Calculated properties

r2SCAN+U predicts that Bi$_{4}$CoFe$_{3}$O$_{12}$ [P1] has an electron effective mass along a direction 7° from [110] of 5.7 mₑ and an electron effective mass along a direction 7° from [1−10] of 20 mₑ.
r2SCAN+rVV10 predicts that K$_{3}$Y$_{3}$PaS$_{8}$ [R-3m] has a conduction-band effective mass parallel to the ab plane of 0.88 mₑ and an electron effective mass along c of 0.93 mₑ.
r2SCAN+rVV10 gives Ba$_{3}$Sb$_{4}$ [Fdd2] an electron effective mass along c of 0.29 mₑ, an electron effective mass along b of 0.36 mₑ and an electron effective mass along a of 1.5 mₑ.
r2SCAN predicts that Ca$_{3}$(SO$_{4}$)$_{3}$·2H$_{2}$O [C2] has an electron effective mass along c of 0.55 mₑ, an electron effective mass along b of 0.58 mₑ and an electron effective mass along a of 0.59 mₑ.
r2SCAN+rVV10 predicts that C$_{6}$H$_{5}$BKN$_{3}$ [P-1] has an electron effective mass at 14° from the normal to the ab plane of 6.6 mₑ, an electron effective mass along a direction 18° from [110] of 12 mₑ and an electron effective mass along a direction 16° from [1−10] of 21 mₑ.
r2SCAN+U gives Fr2CoSiO4 [Cmc21] an electron effective mass along b of 0.33 mₑ, an electron effective mass along c of 0.40 mₑ and an electron effective mass along a of 0.47 mₑ.
r2SCAN+rVV10 predicts that Nb$_{3}$SBr$_{3}$Cl$_{4}$ [P3m1] has a conduction-band effective mass parallel to the ab plane of 6.9 mₑ and an electron effective mass along c of 1.5 mₑ.
r2SCAN gives Rb$_{2}$KNpF$_{6}$ [P2$_{1}$/c] an electron effective mass at 3° from the normal to the ab plane of 0.52 mₑ and an effective electron mass m*$_{e}$ (⊥ to that direction) of 0.55 mₑ.